Calculations on Ba4Na4SeS3F4 in I4mm, No. 107 with PET-MAD-S 1.6 (machine-learned potential) yield an average volume per atom of 23.0 A^3/atom. Calculations on an ordered Ta0.8Nb0.2(001) slab in I4/m, No. 87 (9.8 Å film) with DFT (PBEsol) yield a surface formation energy of 2.73 J m⁻². With DFT (PBEsol), we obtain for the neutral point defect In_Cu (site 1 of 2) in ordered Cu3In0.5Ga0.5 in P-6m2, No. 187 (24-atom cell) a DOS within ~0.4 eV of EF of 0.297 states/eV per atom. Calculations on the neutral point defect V_Sb in GaBPSb in P3m1, No. 156 (36-atom cell) with DD-RSH-CAM yield a total spin moment per cell of 1 μ_B and a highest spin magnetic moment among all atomic sites of 0.196 μ_B. Calculations on a Ba3Au4Cu2(110) slab in C2/m, No. 12 (8.5 Å film) with SOGGA yield a DOS within ~0.2 eV of EF of 0.398 states/eV per atom. With r2SCAN meta-GGA, we obtain for a (110)-oriented slab of Sc2CoGa (about 9 Å thick, with Ru for the outermost Ga) a calculated energy band gap of 0.00 eV. With DFT-LDA, we obtain for the neutral point defect H_i in In5Al2As6Sb in Cm, No. 8 (28-atom cell, from the pure elements) (remark: doubtful: it includes the strain energy of another functional's geometry) a formation enthalpy of 1.22 eV. With r2SCAN meta-GGA, we obtain for the point defect Al_B in CuBC4N4 in P-43m, No. 215 (1 in 4) a lattice parameter a of 5.488 Å, an average nearest-neighbor distance at the 4-coordinate dopant site of 1.946 Å and a volumetric strain based on volume per atom of 5.703 %. With WC, we obtain for ZrRhCuIn in F-43m, No. 216 a DOS within ~0.2 eV of EF of 0.725 states/eV per atom and an average vF of 3.495 10⁵ m/s. Calculations on the (110) surface of MoPt2Cu in P4/mmm (3.9 Å film) with SOGGA (remark: doubtful) yield a DOS within ~0.2 eV of EF of 1.062 states/eV per atom. With r2SCAN meta-GGA, we obtain for La2RhNiB2N2 in P-4m2 a DOS within ~0.4 eV of EF of 0.290 states/eV per atom. Calculations on a NpPd2Si2(100) slab in I4/mmm, No. 139 (6.0 Å film) with rVV10 (remark: not the ground state) yield a DOS within ~0.2 eV of EF of 0.875 states/eV per atom, a spin polarisation of the electronic states near the Fermi level of 26.03 % and a highest spin magnetic moment among all atomic sites of 3.771 μ_B. With r2SCAN meta-GGA, we obtain for an Ir3Pt(100) slab in I4/mmm, No. 139 (7.7 Å film) a surface formation energy of 2.85 J m⁻². Calculations on Ca6HfO8 in Fm-3m, No. 225 with MACE-MPA-0 (machine-learned potential) yield an average volume per atom of 14.8 A^3/atom. Calculations on Ga substituting for Al in NbCo3Al2 in P4/mmm (1 in 8) with DFT (PBEsol) yield a substitution energy of 0.48 eV. Calculations on the neutral point defect H_i in Hf6ZrN7 in C2/m, No. 12 (42-atom cell, from the pure elements) with r2SCAN+SOC (remark: doubtful: it includes the strain energy of another functional's geometry) yield a formation enthalpy of 1.27 eV.